Simulation summary

- SiO2(101) (α-cristobalite) with a trimethylsilyl (TMS) coverage of 2.4 nm⁻², bound through O, and an OH coverage of 2.4 nm⁻², etch step (*O)Si(CH3)3 + HF(g) + HF(g) → (*O)SiF(CH3)2 + CH4(g) + HF(g) (HF replacing CH3, with a second HF as the proton's relay), surface unit cell of 1.63 nm²: transition-state theory on r2SCAN+rVV10 (remark: this method missed its lab check on barriers; a higher saddle may lie on the way) common logarithm of the elementary-step rate constant in s⁻¹ at 25 °C, referenced to the adsorbed state -19.5, common logarithm of the elementary-step rate constant in s⁻¹ at 250 °C, referenced to the adsorbed state -5.7, common logarithm of the elementary-step rate constant in s⁻¹ at 600 °C, referenced to the adsorbed state 1.6